* ordered PtS0.5Se0.75Te0.75 (space group P3m1), P_Te center (site 2 of 3), 1 out of 9: PET-OMat-S (machine-learned potential) (remark: doubtful: it includes the strain energy of another functional's geometry) substitution energy -0.1 eV
* Pt2PdNiSi4 (space group Pm), Cu_Ni center, 1 out of 4: GGA-PBE substitution energy 1.1 eV
* Hf2ZrTiO8 (space group I-42m), Sc substituting for Zr, 1 in 4: optB88-vdW (remark: doubtful: it includes the strain energy of another functional's geometry) substitution energy 2.4 eV
* ThCr2Si2-type BaRh2As2, Pb_As center, 1 out of 10: GGA-PBEsol substitution energy 1.3 eV
* chalcopyrite copper aluminum sulfide, Ni_Cu center, 1 out of 8: PET-OMat-S (machine-learned potential) substitution energy 0.7 eV
* inverse spinel magnesium gallate (space group Imma), Ti_Ga center (6-fold site), 1 out of 8: MACE-MPA-0 (machine-learned potential) substitution energy -2.6 eV
* ordered Si0.5Sn0.5 (space group P3m1), Ga_Si center (next to 1 Si and 3 Sn), 1 out of 12: WC (remark: doubtful: it includes the strain energy of another functional's geometry) substitution energy -0.1 eV
* In3Ga2P3As2 (space group Cm), Pb substituting for In (site 2 of 3), 1 in 9: MACE-MPA-0 (machine-learned potential) substitution energy 1.2 eV
* ordered Ga0.5Al0.5P0.375As0.625 (space group Pm), S_P center (next to 2 Al and 2 Ga), 1 out of 6: r²SCAN (remark: doubtful: it includes the strain energy of another functional's geometry) substitution energy 0.4 eV
* iron triantimonide skutterudite, Bi_Sb center, 1 out of 24: r²SCAN (remark: doubtful: it includes the strain energy of another functional's geometry) substitution energy 0.4 eV
* Ga4PN3 (space group P-43m), Sb substituting for N, 1 in 12: GGA-PBE substitution energy 2.1 eV
* SnGe6Si3 (space group Cm), As substituting for Si (site 1 of 3), 1 in 9: PET-MAD-S 1.6 (machine-learned potential) substitution energy 0.4 eV
* MgCdZnS3 (space group P3m1), Se_S center (next to 3 Cd and 3 Zn), 1 out of 12: PET-OMat-S+D3(BJ) (machine-learned potential) substitution energy 0.4 eV
* WSTe (space group P-6m2), Cl_S center, 1 out of 8: SevenNet-l3i5 (machine-learned potential) (remark: doubtful: it includes the strain energy of another functional's geometry) substitution energy 0.4 eV
* B2NP (space group R3m), Si_P center, 1 out of 7: r²SCAN substitution energy 2.1 eV
* ordered Mg0.75Zn0.25O (space group Pmm2), Cl_O center (site 3 of 4), 1 out of 16: GGA-PBEsol substitution energy 4.6 eV